formula & space group & functional & volume [Å³/atom] \\
\hline
AgH2AlCO5 & Imma & PBE+D3(BJ) & 10 \\
Sr2Mn2Zn5F18 & P-1 & PBE+U & 13 \\